Computed values

formula; system; method; remark; result
O₂ on beta-Si₃N₄ (0001) having 6.0 OH/nm² plus 6.0 NH/nm²; coverage 0.67 × 10¹⁴ cm⁻², molecular state; r2SCAN+rVV10; the surface is metastable, as it has a lower form; "deformation energy of the substrate 0.00 eV; adsorbate preparation energy 0.00 eV; adsorbate-slab interaction energy, excluding deformation energies -0.16 eV; E_ads,nl (nonlocal dispersion part of the adsorption energy) -0.10 eV; ΔZPE of adsorption 0.02 eV; largest harmonic wavenumber of the adsorbed species 1620 cm-1"
TaF₅(ads) on surface-fluorinated monoclinic-phase HfO₂(1̄11) with 18.3 F per 100 Å²; coverage 0.76 × 10¹⁴ cm⁻², molecular state; r2SCAN+rVV10; "the surface is metastable, as it has a lower form; a bond of the surface opens"; "deformation energy of the substrate 2.73 eV; adsorbate preparation energy 1.36 eV; adsorbate-slab interaction energy, excluding deformation energies -5.65 eV; E_ads,nl (nonlocal dispersion part of the adsorption energy) -0.46 eV; ΔZPE of adsorption 0.04 eV; largest harmonic wavenumber of the adsorbed species 753 cm-1"
1,3-dimethylimidazol-2-ylidene adsorbed on amorphous Al2O3 with 7.2 OH per nm²; coverage 0.90 × 10¹⁴ cm⁻², molecular state; r2SCAN+rVV10; "one small patch, and a learned potential made the glass; the surface is metastable, as it has a lower form"; "deformation energy of the substrate 1.07 eV; adsorbate preparation energy 0.11 eV; adsorbate-slab interaction energy, excluding deformation energies -3.09 eV; E_ads,nl (nonlocal dispersion part of the adsorption energy) -0.39 eV"
Hf(OEt)4 adsorbed on amorphous SiO2 with 4.1 F per nm²; coverage 0.69 × 10¹⁴ cm⁻², molecular state; r2SCAN+rVV10; "one small patch, and a learned potential made the glass; the surface is metastable, as it has a lower form"; "deformation energy of the substrate 2.38 eV; adsorbate preparation energy 0.97 eV; adsorbate-slab interaction energy, excluding deformation energies -4.81 eV; E_ads,nl (nonlocal dispersion part of the adsorption energy) -0.87 eV"
Hf(NEtMe)4 adsorbed on Si(100)-(2×1), with one Cl on each dimer atom; coverage 0.42 × 10¹⁴ cm⁻², molecular state; r2SCAN+rVV10; the gap nearly closes, so it's sensitive to the cell and method; "deformation energy of the substrate 0.00 eV; adsorbate preparation energy 0.07 eV; adsorbate-slab interaction energy, excluding deformation energies -0.74 eV; E_ads,nl (nonlocal dispersion part of the adsorption energy) -0.52 eV"
SiMeCl3 adsorbed on Ru(0001), with a full layer of H in fcc hollows; coverage 0.99 × 10¹⁴ cm⁻², molecular state; r2SCAN+rVV10; -; "deformation energy of the substrate 0.00 eV; adsorbate preparation energy 0.00 eV; adsorbate-slab interaction energy, excluding deformation energies -0.44 eV; E_ads,nl (nonlocal dispersion part of the adsorption energy) -0.35 eV"
ZrCl₄ adsorbed on TiN(111) terminated by a NH monolayer that continues the N sublattice; coverage 1.08 × 10¹⁴ cm⁻², molecular state; r2SCAN+rVV10; an idealized termination; "deformation energy of the substrate 1.03 eV; adsorbate preparation energy 3.21 eV; adsorbate-slab interaction energy, excluding deformation energies -5.97 eV; E_ads,nl (nonlocal dispersion part of the adsorption energy) -0.67 eV; ΔZPE of adsorption 0.02 eV; largest harmonic wavenumber of the adsorbed species 306 cm-1"
Hf(NEt2)4 adsorbed on hydroxylated anatase TiO2(001), with 4.7 terminal OH per nm²; coverage 0.39 × 10¹⁴ cm⁻², molecular state; r2SCAN+rVV10; "the gap nearly closes, so it's sensitive to the cell and method; the real surface's reconstruction is left out; at best metastable, as a reacted form is lower in r2SCAN+rVV10"; "deformation energy of the substrate 0.02 eV; adsorbate preparation energy 0.10 eV; adsorbate-slab interaction energy, excluding deformation energies -1.17 eV; E_ads,nl (nonlocal dispersion part of the adsorption energy) -0.81 eV"
EtOH adsorbed on bare monoclinic ZrO2(-111); coverage 0.75 per nm², intact; r2SCAN+rVV10; -; "deformation energy of the substrate 0.41 eV; adsorbate preparation energy 0.17 eV; adsorbate-slab interaction energy, excluding deformation energies -2.08 eV; E_ads,nl (nonlocal dispersion part of the adsorption energy) -0.29 eV"